DFT results

crystal  symmetry  method  result
Ag3Mg4Mo6O24  P-1  r2SCAN  magnetic moment 0.03 μB per atom
Li3Rh3GeO8  R-3m, #166  r2SCAN  m_e* (∥ ab) 0.87 m0; c-axis electron effective mass 3.0 m0
YPdAs  P6_3/mmc, #194  r2SCAN  mean atomic volume 20.1 A^3/atom
ScNiZn  Cmcm  r2SCAN  calculated band gap 0.00 eV
MgNi2O4  Pnma, #62  HSE06  calculated bandgap E_g for a single spin orientation 3.76 eV
Sm4MgRh  F-43m, #216  r2SCAN  per-atom electron population of the occupied Sm(5d) states 2.2; normalized first moment of the occupied Sm 5d projected density of states about E_F -1.36 eV; per-atom electron population of the occupied Rh(4d) states 8.4; normalized first moment of the occupied Rh 4d projected density of states about E_F -2.63 eV
CsKSnSe2S  C2/m, #12  r2SCAN+rVV10  per-atom electron population of the occupied Cs(5p) states 6.0; normalized first moment of the occupied Cs 5p projected density of states about the VBM -7.60 eV; per-atom electron population of the occupied K(3p) states 6.0; normalized first moment of the occupied K 3p projected density of states about the VBM -13.05 eV; per-atom electron population of the occupied Sn(5s) states 1.2; normalized first moment of the occupied Sn 5s projected density of states about the VBM -7.76 eV
Rb2PuCl5  Pnma, #62  r2SCAN+U  principal component of the electric field gradient at the rubidium site -1.99 ×10²¹ V/m²; asymmetry parameter η of the Rb EFG tensor 0.99; absolute value of the nuclear quadrupole coupling constant of rubidium 6.43 MHz; Rb NQR frequency ν_NQR (highest line) 3.70 MHz